{"compound": "As4 B1 Ga1 In2", "space_group": "I-4", "method": "HSE06 hybrid DFT", "calculated direct gap E_g^dir [eV]": 1.21, "calculated electronic band gap E_g with SOC included [eV]": 1.09, "mass density [g/cm³]": 5.63, "energy relative to the most stable decomposition products [meV/atom]": 111}
{"compound": "Co2 Cu1 H1 O4", "space_group": "P321", "system": "without spin polarization", "method": "r2SCAN+U", "calculated direct gap E_g^dir [eV]": 2.24}
{"compound": "Bi2Sn4SiO13", "space_group": "C2/c", "method": "HSE06 hybrid DFT", "calculated direct gap E_g^dir [eV]": 3.10, "calculated electronic band gap E_g with SOC included [eV]": 2.73}
{"compound": "LaTiS3", "space_group": "Pnma", "method": "HSE06 hybrid DFT", "calculated direct gap E_g^dir [eV]": 1.25}
{"compound": "Ga2 Li3 N3", "space_group": "P63mc", "method": "HSE06 hybrid DFT", "calculated direct gap E_g^dir [eV]": 2.23, "calculated electronic band gap E_g with SOC included [eV]": 2.22, "mass density [g/cm³]": 4.37, "energy relative to the most stable decomposition products [meV/atom]": 69}
{"compound": "Ga1 Na1 S5 Zn3", "space_group": "P212121", "method": "HSE06 hybrid DFT", "calculated direct gap E_g^dir [eV]": 3.39}
{"compound": "Au1 Ga1 Te2", "space_group": "I-42d", "method": "HSE06 hybrid DFT", "calculated direct gap E_g^dir [eV]": 0.24}
{"compound": "Cs1 Ga1 H3", "space_group": "C2/m", "method": "r2SCAN meta-GGA", "calculated direct gap E_g^dir [eV]": 3.80}